r2SCAN+rVV10 predicts that Sc4Si3Te [Cmcm] has a computed band gap of 0.00 eV.
r2SCAN meta-GGA predicts that Mg3InN [Pm-3m] has a computed band gap of 0.00 eV.
an optimally tuned hybrid with spin-orbit coupling predicts that NaLu2CuSe4 [P2/m] has a computed band gap of 2.48 eV.
HSE06 hybrid DFT gives LiCu3SiTe2Se2 [Pnma] a computed band gap of 1.36 eV.